Calculated properties

NiAs-type PtSb, point defect Ag_Pt, substituted fraction x = 1/16; PET-OMAD-S (machine-learned potential); substitution energy: 0.96 eV
FeO3Sb (R3c, No. 161), point defect Pb_Sb, substituted fraction x = 1/6; DFT (PBEsol); substitution energy: 0.48 eV
MnPd2 (Pnma, No. 62), point defect Cr_Mn, substituted fraction x = 1/8; PET-OMat-S (machine-learned potential); substitution energy: 0.83 eV
fcc In, point defect Ge_In, substituted fraction x = 1/27; DFT (PBE); substitution energy: 0.44 eV